DFT results

[SCAN+rVV10] potassium lithium zinc sulfide (KLiZnS2) (I-4m2): formation energy per atom = -1.35 eV/atom
[GGA-PBEsol] HfFePb2O6 (Fm-3m) (remark: doubtful): formation energy per atom = -1.92 eV/atom
[LDA] molybdenum tin sulfide (MoSn2S6) (P-31m) (remark: doubtful: it includes the strain energy of another functional's geometry): formation energy per atom = -0.55 eV/atom
[MACE-MPA-0 (machine-learned potential)] gallium lutetium oxide (GaLuO3) (R3m): formation energy per atom = -2.53 eV/atom